With HSE06 hybrid DFT, we obtain for the (10-10) Rh2Au3Zn4 surface [No. 164] (slab thickness = 14.8 Å) an E_vac − EF of 4.55 eV.

With PET-MAD-S 1.6 (machine-learned potential), we obtain for Au6Sn3Bi [No. 36] an enthalpy of formation of 0.01 eV atom⁻¹.

With PET-OMat-S (machine-learned potential), we obtain for Hf2Ta2CN3 [No. 164] (remark: without LO-TO splitting) a highest optical phonon frequency at Γ of 702 cm^-1.

With PET-OMat-S (machine-learned potential), we obtain for a neutral zinc monovacancy in ScZnGa5 [No. 123] (28 atoms per supercell, pure elements as reference) a formation enthalpy of -0.19 eV.

With r2SCAN+D3(BJ), we obtain for a neutral Sn interstitial in Sr2SnI6 [R-3m] (36-atom cell) (remark: doubtful) a total spin moment per cell of 0.192 Bohr magnetons and a largest local magnetic moment (spin contribution) of 0.045 Bohr magnetons.

With MACE-MPA-0 (machine-learned potential), we obtain for the (100) PbB2Se4 surface [No. 97] (slab thickness = 3.7 Å) an E_surf of 0.25 J/m².

With PBEsol+D3, we obtain for Cs2InBr5 [No. 123] an incompressibility of 15 GPa.

With DFT-LDA, we obtain for the (110) surface of Sc2NiAg [P4/mmm] (9.0 Å film) a calculated band gap of 0.00 eV.